First-principles data

1. Ge1 Pd6 Ti1 (space group Fm-3m, #225): DFT (r2SCAN) theoretical band-gap energy 0.0 eV
2. inverse spinel CuFe2O4 (space group Imma, #74): DFT (r2SCAN) net magnetic moment μ 0.1 Bohr magnetons per atom [measured: CuFe2O4 (spinel, Fd-3m): saturation moment per atom 0.186 μB (from saturation magnetisation)]
3. Al3O4 (space group P21/m): r²SCAN+rVV10 cell volume per atom 10 Å3/atom
4. Be2 Hg1 Se3 (space group Cc, #9): r²SCAN+rVV10 volumetric mass density 6.20 g cm⁻³, energy above the convex hull of competing phases 45 meV/atom, cohesive energy per atom 3.43 eV atom⁻¹
5. Mg5 Pd1 Rh2 (space group Immm, #71): DFT (r2SCAN) cell volume per atom 16 Å3/atom
6. CaCeNb2O8 (space group C2): DFT (r2SCAN) volumetric mass density 5.44 g cm⁻³, cohesive energy per atom 6.73 eV atom⁻¹
7. Au1 Mo2 Ti1(001) slab (space group P4_2/mmc, #131): DFT (r2SCAN) (remark: on (001), O next to Ti, H to Mo and Ti) r2SCAN final-state (FS) energy of H2O split into neighbouring adsorbates -2.55 eV
8. S1 Se3 Sn2 Sr8 (space group C2/m, #12): DFT (r2SCAN) net magnetic moment μ 0.0 Bohr magnetons per atom
9. SnP (space group I4mm): DFT (r2SCAN) cell volume per atom 22 Å3/atom
10. Ga1 In1 Li2 Se6 Si2 Te2 (space group P1, #1): the study of doping limits (r²SCAN+rVV10, against HSE06's band edges) n-type doping limit below the CBM 1.40 eV, VBM-referenced Fermi energy at the hole-doping limit 0.87 eV, lower of the n-type and p-type doping limits 0.87 eV
11. scheelite-type YVO4(001) slab: r²SCAN+U E_vac − E_VBM 7.6 eV
12. Ni2 O8 Te3 (space group C2/c, #15): r²SCAN+U volumetric mass density 5.64 g cm⁻³, energy above the convex hull of competing phases -19 meV/atom
13. O4 Ra1 Zn3 (space group P2/c, #13): hybrid DFT (HSE06) theoretical minimum direct band gap 3.15 eV, theoretical electronic band gap Eg with SOC included 3.03 eV
14. Al3 Fe1 Mn3 Zn1(104) slab (space group P4mm, #99): DFT (r2SCAN) surface formation energy 1.5 J/m2
15. Ge1 Ni1 Se1(100) slab (space group Pca2_1, #29), no spin: DFT (r2SCAN) electron work function 4.9 eV
16. Ga1 In1 O8 P2 (space group C2/m, #12): DFT (r2SCAN) net magnetic moment μ 0.0 Bohr magnetons per atom
17. Al4 Ga2 O9(0001) slab (space group P-3c1, #165): DFT (r2SCAN) surface formation energy 1.5 J/m2
18. Pt8Ge5As3Se8 (space group P1): DFT (r2SCAN) cell volume per atom 19 Å3/atom
19. BiScO2(OH)2 (space group Cm): r²SCAN+D4 net magnetic moment μ 0.0 Bohr magnetons per atom
20. Ge1 Rh4 Sn1 Zn2(111) slab (space group P4/mmm, #123): r²SCAN+rVV10 electron work function 4.6 eV
21. Ni13 Si7 Tc3 Zr6 (space group R3m, #160): DFT (r2SCAN) G-modulus 93 GPa, elastic modulus 243 GPa
22. Mg2 N3 Nb1 (space group C2/c, #15): hybrid DFT (HSE06) E_f -1.1 eV atom⁻¹
23. Mg5 Ni2 O8 (space group Immm, #71): r²SCAN+U volumetric mass density 4.23 g cm⁻³, energy above the convex hull of competing phases 3 meV/atom
24. Y2Th4SnSe12 (space group Pm): r²SCAN+rVV10 theoretical band-gap energy 0.8 eV